crystal & space group & case & measured & theory & remark & electron affinity [eV] \\
\hline
Ba$_{2}$PI(11$\bar{2}$0) & #166 & 7.0 Å film & - & vdW-DF-C09 & - & 1.62 \\
ZnSnF$_{6}$(10$\bar{1}$0) & #148 & 7.6 Å film & - & PBEsol & - & 6.33 \\
RbLaSe$_{2}$(11$\bar{2}$0) & #166 & 17.6 Å film & - & optB88-vdW & - & 2.23 \\
KNa$_{2}$VO$_{4}$(100) & #121 & 14.3 Å film & - & PBEsol & - & 2.70 \\
TbAgTe$_{2}$(100) & #113 & 6.9 Å film & - & PBEsol & not the ground state & 5.09 \\
InNbO$_{4}$(010) & #13 & 5.8 Å film & - & PBEsol & - & 4.21 \\
InGaAsSb & Cm & (010) surface, 10.8 Å film & - & HSE06 & - & 3.85 \\
RbCaSb & - & (100) surface slab, about 11 Å thick & - & HSEsol & - & 2.01 \\
BiInSe$_{3}$(100) & #62 & 9.8 Å film & - & GAM & - & 5.01 \\
CaTlSCl & #160 & freestanding sheet, 1 layer & - & optB88-vdW & doubtful & 4.44 \\
WMoSSe$_{3}$ & #11 & freestanding sheet, 2 layers & - & r2SCAN+D3(BJ)-ATM & - & 3.73 \\
Cu$_{2}$CoBr$_{4}$(101) & #121 & 14.8 Å film & - & r2SCAN & - & 4.61 \\
Sc2Se2Te & Immm & (100) surface, 7.8 Å film & - & PBEsol & - & 4.12 \\
CaO$_{3}$ & - & (010) surface slab, about 9 Å thick & - & PBEsol & - & 2.42 \\
Al$_{2}$SiS(110) & #122 & 11.7 Å film & - & WC & - & 4.37 \\
AlNbO$_{4}$(010) & #15 & 15.1 Å film & - & r2SCAN+rVV10 & - & 4.21 \\
CdZn$_{4}$Se$_{4}$Te(100) & #119 & 4.1 Å film & - & HSE06 & - & 3.15 \\
MgHgTe2 & I-42d & (110) surface, 9.1 Å film & - & PBEsol & - & 3.92 \\
SrCrF$_{6}$(11$\bar{2}$0) & #166 & 10.7 Å film & - & MS0 & - & 7.73 \\
CsNaZnS2 & C2/c & (100) surface, 10.0 Å film & - & mTASK & - & 0.58 \\
MgCd3Te4 & Cm & (010) surface, 6.9 Å film & - & HSE06 & - & 3.27 \\
ordered GaAs$_{0.5}$Sb$_{0.5}$(010) & #31 & 16.7 Å film & - & HISS & - & 4.06 \\
ordered MgS$_{0.5}$Se$_{0.5}$(010) & #59 & 5.3 Å film & - & LDA & - & 3.06 \\
AgHg$_{2}$InS$_{4}$(010) & #8 & 8.2 Å film & - & PBEsol & - & 4.46 \\
ordered Cs$_{0.5}$Li$_{0.5}$Cl(100) & #129 & 12.1 Å film & - & PBEsol & - & 1.28 \\
cassiterite (SnO$_{2}$) & - & (101) surface plane, 13.3 Å film & SnO2 (P42/mnm): electron affinity 4.9 eV & HSE06 & - & 5.95 \\
RbCdInCl$_{6}$(11$\bar{2}$0) & #149 & 13.3 Å film & - & LDA & - & 4.51 \\
Bi$_{2}$OS$_{2}$ & - & freestanding sheet & - & WC & - & 3.23 \\
LiBa$_{2}$CuP$_{2}$(11$\bar{2}$0) & #187 & 6.4 Å film & - & HLE16 & - & 1.99 \\
WSSe & #51 & freestanding sheet, 2 layers & - & TASK & - & 3.60 \\
Y$_{2}$SSeH$_{2}$(11$\bar{2}$0) & #164 & 7.5 Å film & - & optB88-vdW & - & 3.42 \\
Cs$_{2}$CdAsH(010) & #11 & 4.5 Å film & - & PBEsol & - & 1.51 \\